DFT results

We ran PET-OMat-S (machine-learned potential) on Ta3GeSi5(001) [C2, #5] (6.6 Å thick film) and found that its γ_surf is 2.0 J m⁻².